First-principles data

Calculations on an intermediate of the gas-phase ligand exchange Ni(Me-amd)2 + SiH2Cl2 → Ni(Me-amd)Cl + SiH2ClN(C(CH3)(NCH3))(CH3) (singlet, with both the old and the new bonds; Me-amd: N,N'-dimethylacetamidinate) with PBE0-D3(BJ)//ωB97X-D3(BJ) (remark: not checked against measurements; spin-contaminated) yield an enthalpy change from the free reactants at 298 K of -63.0 kJ mol⁻¹.

With PBE0-D3(BJ)//ωB97X-D3(BJ), we obtain for the reactant complex of the gas-phase insertion RuCl2(CO)3 + SiF2 → Ru(SiClF2)Cl(CO)3 (singlet) (remark: not checked against measurements) an enthalpy change from the free reactants at 298 K of -87.1 kJ mol⁻¹.

With ωB97M-V//ωB97X-D3(BJ), we obtain for an intermediate of the gas-phase ligand exchange Cu(acac)2 + Al(C2H5)3 → Cu(C2H5)(acac) + Al(C2H5)2(acac) (doublet, with both the old and the new bonds; acac: acetylacetonate) (remark: not checked against measurements) an enthalpy change from the free reactants at 298 K of -92.2 kJ mol⁻¹.

With ωB97M-V//ωB97X-D3(BJ), we obtain for the pre-reaction complex of the gas-phase ligand exchange PtCl2(CO)2 + Ga(CH3)3 → Pt(CH3)Cl(CO)2 + Ga(CH3)2Cl (spin singlet) (remark: not checked against measurements) an enthalpy change from the free reactants at 298 K of -35.3 kJ mol⁻¹.

With PBE0-D3(BJ)//ωB97X-D3(BJ), we obtain for the product complex of the gas-phase protolysis Ru(acac)3 + HI → Ru(acac)2I + Hacac (doublet; Hacac: acetylacetone (enol), acac: acetylacetonate) (remark: not checked against measurements) an enthalpy change from the free reactants at 298 K of -61.8 kJ mol⁻¹.

Calculations on the reactant complex of the gas-phase protolysis Ir(MeCp)(chd) + HBr → Ir(chd)Br + MeCpH (singlet; MeCpH: 1-methylcyclopentadiene, chd: 1,3-cyclohexadiene) with PW6B95-D3(BJ)//ωB97X-D3(BJ) (remark: not checked against measurements) yield an enthalpy change from the free reactants at 298 K of -26.1 kJ mol⁻¹.

With PBE0-D3(BJ)//ωB97X-D3(BJ), we obtain for the reactant complex of the gas-phase ligand exchange Nb(N(CH3)2)5 + AlH(CH3)2 → NbH(N(CH3)2)4 + Al(N(CH3)2)(CH3)2 (spin singlet) (remark: not checked against measurements) an enthalpy change from the free reactants at 298 K of -81.8 kJ mol⁻¹.

With PBE0-D3(BJ)//ωB97X-D3(BJ), we obtain for the reactant complex of the gas-phase abstraction MoHCp(CO)3 + CH3 → MoCp(CO)3 + CH4 (2S+1 = 2) (remark: not checked against measurements) an enthalpy change from the free reactants at 298 K of -4.1 kJ mol⁻¹.

Calculations on the pre-abstraction complex for MoF5 + SiCl3 → MoF4 + SiCl3F (gas phase) (triplet multiplicity) with PBE0-D3(BJ)//ωB97X-D3(BJ) (remark: not checked against measurements) yield an enthalpy change from the free reactants at 298 K of -22.0 kJ mol⁻¹.

With PBE0-D3(BJ)//ωB97X-D3(BJ), we obtain for the reactant complex of the gas-phase protolysis WH2Cp2 + CH3CH2OH → WH(CH3CH2O)Cp2 + H2 (singlet) (remark: not checked against measurements) an enthalpy change from the free reactants at 298 K of -31.7 kJ mol⁻¹.

Calculations on the product complex of the gas-phase ligand exchange Ni(acac)2 + Al(CH3)2Cl → Ni(acac)Cl + Al(acac)(CH3)2 (triplet; acac: acetylacetonate) with r2SCAN-D4//ωB97X-D3(BJ) (remark: not checked against measurements; a ground state's spin is unsure) yield an enthalpy change from the free reactants at 298 K of -142.4 kJ mol⁻¹.

Calculations on the reactant-complex minimum on the gas-phase potential energy surface for the protolysis SnCl4 + HN(CH3)2 → Sn(N(CH3)2)Cl3 + HCl (spin singlet) with PBE0-D3(BJ)//ωB97X-D3(BJ) (remark: not checked against measurements) yield an enthalpy change from the free reactants at 298 K of -80.0 kJ mol⁻¹.